| Crystal | Symmetry | Theory | Result |
|---|---|---|---|
| La3CuAl5 | P-62m | r2SCAN | formation enthalpy -0.44 eV atom⁻¹ |
| trigonal NiCu2Zn3 | P-3m1, #164 | r2SCAN | volume 12.1 Å^3/atom |